Computed values

Calculations on Nb substituting for Ta (site 2 of 2) in TiTa3C4 [Pmmm] (1 in 12) with r²SCAN yield a density of states N(E) averaged over approximately E_F ± 0.4 eV of 0.293 states/eV per atom.
Calculations on a neutral H interstitial defect in titanium iridium oxide TiIrO₄ [Cmmm, No. 65] (calculated in a cell of 24 atoms) with GGA-PBEsol yield a density of states N(E) averaged over approximately E_F ± 0.4 eV of 0.318 states/eV per atom.